DFT results

Task: estimate the r2SCAN on r2SCAN+rVV10 geometries result for an S atom (bonded to H and C, and to Si of the surface) of intact adsorbed MeSH on dried a-SiO2 slab with a free OH coverage of 1.4 nm⁻² and strained Si exposed at the surface (θ = 0.69 nm⁻²) (remark: one small patch, and a learned potential made the glass; the surface is metastable, as it has a lower form).
Answer: initial-state Bader charge of S (no core hole) -0.01 e, Bader atomic charge q(S) in the core-hole final state, hole charge counted -0.09 e and ΔN_Bader of the adsorbate (core-hole state minus ground state, overestimates charge transfer) 0.18